Crystal & Space group & Theory & Density of electronic states g(E) within roughly 0.4 eV on either side of the Fermi level [states/eV per atom] \\
\hline
BaPdGaGe2 & Fmm2 & DFT-PBEsol & 0.370 \\
HfTa₂Nb₃C₆ & P3m1 & TM & 0.323 \\